Simulation summary

Formula & Space group & System & Theory & Result \\
\hline
InAl2Ga3PAs5 & Cm & - & GFN1-xTB (tight binding) & bulk modulus 57 GPa \\
Ge$_{2}$Sn$_{2}$Sr & P$\bar{3}$m1, trigonal & (10$\bar{1}$1) surface plane, 10.6 Å film & r²SCAN+rVV10 & calculated band gap 0.00 eV \\
CrIr$_{2}$ & Cmcm, orthorhombic & (001) surface plane, 6.4 Å film & PET-OMat-S (machine-learned potential) & surface energy 2.49 J/m2 \\
Mg2Cd2S3Se & Cm & (010) surface, 10.3 Å film & r2SCAN & electron affinity 3.59 eV \\